Computed values

Crystal; Space group; Method; Result
CoF₆Rb₃; C2/m; r²SCAN+U shifted to the HSE06 gap; "static refractive index n(0) 1.47; electronic dielectric constant 2.17; 589 nm refractive index 1.49; zero-frequency electronic birefringence Δn(0) 0.014; Δn(589 nm) 0.015; Abbe number 48"
CsMg₄P₂Sb; P4/mmm; r²SCAN+rVV10 shifted to the HSE06 gap; "static refractive index n(0) 2.64; electronic dielectric constant 6.96; 589 nm refractive index 2.93; zero-frequency electronic birefringence Δn(0) 0.002; Δn(589 nm) 0.021; photon energy at which the direct absorption coefficient reaches 1 μm⁻¹ 2.10 eV"
C₁₄H₁₃N₃O₃S; P2₁; r²SCAN+rVV10 shifted to the HSE06 gap; "static refractive index n(0) 1.78; electronic dielectric constant 3.18; 589 nm refractive index 1.83; zero-frequency electronic birefringence Δn(0) 0.188; Δn(589 nm) 0.204; Abbe number 24"
MgMnSe₂; P4/mmm; r²SCAN shifted to the HSE06 gap; "static refractive index n(0) 2.62; electronic dielectric constant 6.89; 589 nm refractive index 2.82; zero-frequency electronic birefringence Δn(0) 0.019; Δn(589 nm) 0.050; photon energy at which the direct absorption coefficient reaches 1 μm⁻¹ 2.81 eV"